When ZnGaAlSiN4 (I-4) (temperature: 600, bands: hse06, doping: 21) is calculated with Boltzmann transport at a constant relaxation time (r²SCAN's bands fitted to HSE06's, with spin-orbit coupling), the peak power factor with holes at 600 K for 10 fs is 64.2 μW/(cm K²), the peak power factor with holes at 600 K for 10 fs along the best axis is 68.7 μW/(cm K²) and the ratio of the best axis's peak power factor with holes at 600 K to the worst axis's at that doping is 1.2.